{"formula": "Ba5Ca", "sg": "P-62m", "case": "(10-10) surface, 6.4 Å film", "xc": "HSE12s", "calculated energy band gap [eV]": 0.00}
{"formula": "MgHf4In5(101) surface", "sg": "No. 123", "case": "12.2 Å thin film", "xc": "HSE06", "calculated energy band gap [eV]": 0.00}